First-principles data

The chlorine–gallium complex (Cl_O–Ga_Zr) in monoclinic ZrO2 (charge -1, spin 1/2, on the O site with 3 Zr at a mean 2.09 Å, about C1 symmetry, nucleus: Cl with 1 Ga at 2.34 Å and 2 Zr at 2.51 to 2.54 Å, part of the defect, 2.51 Å from the atom with the most spin) was studied in DFT-HSE06 (remark: this charge is never the stable one; the isotropic part lacks core polarization; in a test radical the isotropic part was over 25% off the all-electron value), where its isotropic ³⁵Cl hyperfine coupling a equals -1.17 MHz and its axial ³⁵Cl hyperfine coupling b (A∥ = a + 2b) equals 0.47 MHz.
The carbon–chlorine complex (C_Al–Cl_O) in sapphire (Al2O3) (charge +1, spin 1/2, about C1 symmetry, nucleus: Cl with 3 Al at 2.13 to 2.27 Å and 1 C at 2.39 Å, part of the defect, 2.39 Å from the atom with the most spin) was studied in PBEsol on HSE06 geometries (remark: the isotropic part lacks core polarization; in a test radical the isotropic part was over 25% off the all-electron value), where its isotropic ³⁵Cl hyperfine coupling a equals 60.8 MHz and its axial ³⁵Cl hyperfine coupling b (A∥ = a + 2b) equals 6.97 MHz.